DFT results

1. Li3PS4 [Pmn21]: GGA-PBEsol hole mass (harmonic mean over directions) 1.385 m_e
2. Tl2SnSe3 [P-1], on the lattice of K2SnSe3: LDA computed smallest direct gap 1.016 eV; vs experiment: unstrained Tl2SnSe3 (Pnma): band gap = 1.3 eV
3. PbSnI6 [R3, no. 146], -1.6% [11-20] uniaxial strain: PBE0@PBE computed band gap 2.01 eV
4. In3Sn2 [Fmmm], +2.4% biaxial strain in the (001) plane: PBE+D3(BJ) density of states within about 0.2 eV of the Fermi level 0.506 states/eV per atom